r2SCAN+rVV10 predicts that La2Sn3Bi3 (space group Pmmm) has a real part of the relative permittivity at 633 nm of -11 and an ε_2 at 633 nm of 22.
DFT-r2SCAN predicts that lithium perchlorate (LiClO4) (space group Pnma) has an enthalpy of formation of -0.6 eV per atom. Experimentally, LiClO4 (Pnma) has a formation enthalpy of -380.74 kJ/mol (298.15 K).